Compound, System, Theory, Theoretical maximum gap around the Fermi energy [eV], Theoretical gap between the highest occupied and lowest unoccupied levels [eV], experiment
ZnTe, "substitutional Al impurity at the Zn site, 3.7% Al-doped", PBE+D3(BJ), 1.132, 0.000, "undoped ZnTe (zinc blende, F-43m): band gap = 2.25 eV"